| Compound | Space group | System | Theory | Remark | Result |
|---|---|---|---|---|---|
| the gas-phase dissociative electron attachment e⁻ + SnFI3 → SnI3⁻ + F | - | - | r²SCAN-D4//ωB97X-D3(BJ) | not checked against measurements | 0 K thermochemical threshold energy 0.62 eV |
| bond scission of adsorbed HCO that gives CO* and H* on tungsten (110) | - | - | optB88-vdW//rev-vdW-DF2 | not checked against measurements | Δ_rE for separately adsorbed species 0.01 eV |
| gaseous TiCl3(NEt2)⁻ | - | doublet, anion of: trichloro(diethylamido)titanium | ωB97X-D3(BJ) | - | charge on the Ti atom from Hirshfeld population analysis (HPA) 0.30 e; per-atom Cl Hirshfeld charge -0.34 e; total Hirshfeld charge of the N(C2H5)2 fragment -0.27 e; Hirshfeld spin density on Ti 0.90; Hirshfeld spin population on each Cl atom 0.03; Hirshfeld spin population of the diethylamido group 0.02 |
| the gas-phase reaction Nb(OiPr)5 → NbH(OiPr)4 + Me2CO | - | - | r²SCAN-D4//PBE0-D3(BJ) | not checked against measurements | enthalpy change of the reaction at 298 K 174.5 kJ/mol |
| Al7BN8 | Cm | Ge substitutional on Al, ordered alloy, 4b site with 4 N nearest neighbors at an average distance of 1.88 Å, chemical potentials set to those of the pure elements | rev-vdW-DF2 with HSE06 band edges | a lower state may be missing; not checked against measurements | defect formation energy at mid-gap 2.78 eV; equilibrium charge state for a mid-gap Fermi level 1 e |
| bare Mo(110) | - | inhibitor layer of benzoic acid (bound by PhCOOH → C7H5O2* + ½ H2), 1.54 nm² cell | rev-vdW-DF2//r²SCAN+rVV10 | r2SCAN+rVV10 missed its lab check on layers' densities and losses | reaction energy per additional molecule on increasing the coverage from 0 to 0.7 nm⁻² -4.42 eV; reaction energy per additional molecule on increasing the coverage from 0.7 to 1.3 nm⁻² -4.15 eV; reaction energy per additional molecule on increasing the coverage from 1.3 to 2 nm⁻² -4.32 eV; reaction energy per additional molecule on increasing the coverage from 2 to 2.6 nm⁻² -1.59 eV |
| CH4 adsorbed on OH-terminated amorphous Al2O3 (7.2 OH nm⁻²) | - | associative (non-dissociative) adsorption at 0.90 nm⁻² | r²SCAN+rVV10 | one small patch, and a learned potential made the glass; the surface is metastable, as it has a lower form | surface deformation energy 0.00 eV; molecular deformation energy on adsorption 0.00 eV; adsorbate-slab interaction energy, excluding deformation energies -0.22 eV; dispersion component of the adsorption energy from the nonlocal correlation functional -0.12 eV; ΔZPE_ads 0.03 eV; largest harmonic wavenumber of the adsorbed species 3139 cm^-1 |
| 2×1-reconstructed Si(001) with unrebonded SB steps, otherwise H-terminated | - | reaction GeCl2(g) → GeCl2* (addition to dangling bonds; the Ge atom bridges the two sites) at two neighbouring atoms of a step's edge (bare Si and bare Si), 4.73 nm² surface cell | r²SCAN+rVV10 | - | Ge–Si bond distance in the final state (FS) for the shorter of the two new bonds 2.55 angstrom; product Ge–Si distance for the longer of the two bonds formed in the reaction 2.55 angstrom |
| 4H-SiC(0001), with one H on each top Si atom | - | band of the symmetric C-H stretch of CH3 bonded to Si (3 modes per cell) at the reacting site after the step Si-H* + SiMe3(NMe2) → Si-SiMe3* + HNMe2, 1.0 nm² cell | rev-vdW-DF2 | not checked against measurements; the product may have lower forms | integrated IR absorption intensity per cell, polarised along the surface normal 15 km/mol |
| gaseous NiOBr⁻ | - | triplet, anion of: bromooxonickel | B2GP-PLYP-D3(BJ)//ωB97X-D3(BJ) | the singlet is spin-contaminated, so the true gap is probably about twice this | S–T gap E_singlet − E_triplet (without ZPVE) 0.39 eV |
| non-polar orthorhombic (Pbcn) Hf0.75Zr0.25O2 with uncompensated vacancies on 3.12% of the O sites | - | stress-free, one quasi-random Hf24Zr8O62 cell | r²SCAN+rVV10 | not checked against measurements | shortest lattice parameter of the pseudocubic cell 4.964 angstrom; median of the three pseudocubic lattice parameters 5.164 angstrom; longest pseudocubic axis 5.621 angstrom |
| Al-doped layered hexagonal Ga0.75Sc0.25N (50% of cation sites, layers held flat) | - | zero pressure, one Al24Sc12Ga12N48 SQS | LDA | - | lattice constant a 3.381 angstrom; cell parameter c 4.297 angstrom |
| 4H-SiC (P63mc) with As on 0.781% of the Si sites (3.8×10²⁰ cm⁻³) | - | periodic array of neutral dopants, site beside 4 C (quasi-cubic), at the undoped r2SCAN lattice, site symmetry 3m, no spin-orbit coupling | LAK on r²SCAN geometries | the same calculation in HSE06 missed its lab check; another form is close in energy, and other methods may prefer it | electron optical mass parallel to c for the rigid-band host at equal carrier concentration 0.460 m₀; optical effective mass normal to c of the undoped host at the same electron density in the rigid-band approximation 0.405 m₀ |
| dissociation of adsorbed PF2 into adsorbed PF and adsorbed F on the Ru/Si-terminated (110) surface of CsCl-type RuSi | - | - | optB88-vdW//rev-vdW-DF2 | the same calculation in rev-vdW-DF2 missed its lab check | barrier height from the adsorbed reactant to the transition state 0.77 eV |
| an adlayer of atomic C on Si-terminated MnP-type RhSi(011) (axes b < a < c) | - | 1.58 nm² cell | rev-vdW-DF2 | the surface itself rearranges; at best metastable in rev-vdW-DF2 | work function at a coverage of 10.7 per nm² 4.77 eV; Δq_Bader per adsorbate (mean, negative for electron gain) at 10.7 nm⁻² -1.57 e |
| ionizing collision of an electron with a free WF molecule yielding W + F⁺ + 2e | - | - | r²SCAN-D4//ωB97X-D3(BJ) | not checked against measurements; a ground state's spin is unsure | 0 K thermochemical threshold energy 22.95 eV |
| the gas-phase dissociative electron attachment e⁻ + IrH(CO)2 → IrH(CO)⁻ + CO | - | - | PBE0-D3(BJ)//ωB97X-D3(BJ) | not checked against measurements; includes a large, rough spin-orbit shift | 0 K thermochemical threshold energy 0.26 eV |
| phosphosilicate glass (PSG) with P:Si = 1:8 (Si32P4O74 model) | - | reaction P-O + H2 → P-H + H-O of one molecule with one P-O bond, single typical site, bond length 1.59 Å, target P coordination: 4 O, leaving O coordination: 2 P, bond angle at O: 133°, molecule alongside but not yet reacted | r²SCAN+rVV10 | the glass is a bond-switching model | net atomic charge on the attacked P (Bader) 3.79 e; leaving O Bader charge -1.57 e; Bader charge on the attacking H atom of the molecule 0.06 e; net atomic charge of the transferred H from Bader analysis -0.06 e |
| gas-phase dissociative ionization e⁻ + InMe(SMe) → In(SMe)⁺ + CH3 + 2 e⁻ | - | - | ωB97M-V//ωB97X-D3(BJ) | not checked against measurements | 0 K thermochemical threshold energy 8.77 eV |
| bare Cu(111) surface | - | ordered monolayer of the thiol C11H22S (R-SH → RS* + ½ H2, R = undec-10-enyl), Γ = 4.55 molecules nm⁻², 1/cell | r²SCAN+rVV10 on rev-vdW-DF2 geometries | not checked against measurements; without the metal adatoms that real thiolates bind | monolayer formation energy per molecule from the uncoated substrate and the vapor (negative values favorable) -2.14 eV |
| reaction W((CH3)3CN)2(N(CH3)2)2(g) + Si2H6(g) → WSi2(s) + 2 CH3C(CH2)CH3(g) + 2 CH3NCH2(g) + 2 H2(g) + 2 NH3(g) | - | - | rev-vdW-DF2 | this method missed its lab check, putting depositions too far uphill | electronic energy of reaction 1.23 eV; Gibbs free energy of reaction at 200 °C and 1 bar partial pressure of each gas -3.06 eV; Gibbs free energy of reaction at 300 °C and 1 bar partial pressure of each gas -3.89 eV; Gibbs free energy of reaction at 400 °C and 1 bar partial pressure of each gas -4.73 eV |
| gas-phase reaction Ir(C2H4)2Cp → Ir(C2H4)Cp + C2H4 | - | - | PBE0-D3(BJ) | not checked against measurements | molar reaction enthalpy at 298 K 211.3 kJ/mol; entropy of reaction at 298 K and 1 bar 168 J/(mol K) |
| the gas-phase dissociation V(NEtMe)2⁺ → V(NEtMe) + NEtMe⁺ (rearranged) | - | - | ωB97M-V//ωB97X-D3(BJ) | not checked against measurements | ΔE of dissociation at 0 K 2.70 eV |
| Mo3Al8 | C2/m | Al antisite on the Mo site, Mo(4i), β = 101° | r²SCAN + dilute-defect thermodynamics | not checked against measurements | low-T effective defect formation energy, E_f^eff, for the on-stoichiometry crystal 1.98 eV |
| gas-phase reaction GaMe2(NMe2) → GaMe(NMe2) + Me | - | - | a collision-limit estimate on ωB97M-V//PBE0-D3(BJ) | not checked against measurements | maximum possible log10 k∞ at 200 °C, k∞ in s⁻¹ -17.2; maximum possible log10 k∞ at 300 °C, k∞ in s⁻¹ -11.0; maximum possible log10 k∞ at 400 °C, k∞ in s⁻¹ -6.6 |
| anatase polymorph of TiO2 with 1 Be and 2 Sb incorporated substitutionally at Ti sites for every 8 formula units | - | lowest-energy config. found, stress σ = 0, s.g. P1, ideal anatase axes a ≤ b | PBEsol on r²SCAN+rVV10 geometries | not checked against measurements | average BEC of Be along a 1.96 e; average Born dynamical charge of Be along b 2.38 e; mean Born effective charge Z*_cc of Be 2.23 e; average BEC of O along a -2.54 e; average Born dynamical charge of O along b -2.59 e; mean Born effective charge Z*_cc of O -2.34 e |
| [Sn(HPO4)(H2O)3] in aqueous solution | - | seesaw, singlet, ligand bound by 1 phosphoryl O, protonated at phosphoryl O; ligand, in any protonation state: phosphate | B3LYP-D4/C-PCM with 12 explicit outer waters | - | mean coordination bond length ⟨Sn–O(phosphoryl)⟩ 2.153 angstrom; average tin–water bond length 2.463 angstrom; hydrogen-bond number N_HB (donor: solute, acceptor: outer waters) 5; number of H-bonds accepted by the solute from the outer waters 6 |
| gas-phase dissociative electron attachment e⁻ + TiCl3(OPh) → TiCl3 + OPh⁻ | - | - | r²SCAN-D4//ωB97X-D3(BJ) | not checked against measurements | 0 K thermochemical threshold energy 1.27 eV |
| *Al(CH3)2Cl + *TaBr5 → *Al(CH3)2BrCl + *TaBr4 on Al-terminated Al3Ta(110) | - | - | harmonic transition-state theory on rev-vdW-DF2 | this method missed its lab check on barriers; further bonds break past the saddle | log10 of the forward rate constant in s⁻¹ at 200 °C, per site at unit coverages 4.0; log10 of the forward rate constant in s⁻¹ at 300 °C, per site at unit coverages 5.5; log10 of the forward rate constant in s⁻¹ at 400 °C, per site at unit coverages 6.5; base-10 logarithm of the per-site reverse rate constant in s⁻¹ at 300 °C and unit coverages -3.2 |
| In-Ga-Zn oxide (amorphous, 2:1:1 metal atomic ratio) | - | O atom (bonded to 3 In and 1 Zn; 2.87 Å from the defect) at interstitial H (charge -1; as a hydroxyl; nearest metals In at 2.6 Å, In at 2.6 Å, Ga at 2.6 Å, In at 3.0 Å and In at 3.1 Å) | HSE06 on r²SCAN geometries | such values missed their lab check; a learned potential made the glass; it may ionize in a larger cell; metals trap two of the electrons, and in HSE06 such forms are almost never as stable as charge +1; includes a lasting rearrangement of the glass | electric quadrupole coupling constant C_Q of the O-17 nucleus -1.18 MHz |
| α-cristobalite SiO2(101) surface with 4.9 single silanol groups per nm² | - | O atom (in C9H17N2O3Zr; bonded to 2 O) of the adsorbed product of the step O-Zr(C5H5)(NMe2)2* + O3 → O-Zr(C5H5)(NMe2)(NMeCH2-OOOH)* (earlier: ZrCp(NMe2)3 binds at O-H and loses NMe2 as HNMe2), surface coverage 0.61 nm⁻² | r²SCAN ΔSCF on r²SCAN+rVV10 geometries | not checked against measurements; the product may have lower forms; less sure, as electrons probably drifted into a level that the hole pulls down | core-level O 1s binding-energy shift (relative to O bonded to 2 O in gaseous O3) -6.90 eV; final-state (screening) part of the O 1s shift (relative to O bonded to 2 O in gaseous O3) -2.42 eV |
| Pca2₁ HfO2 | - | pinned to the (101) surface mesh of the polar phase at -2% biaxial strain, own lowest-energy film orientation | r²SCAN+rVV10 | - | effective coordination number of Hf 6.8; mean bond length of hafnium atoms 2.117 angstrom; effective coordination number of O 3.4; mean bond length of oxygen atoms 2.116 angstrom |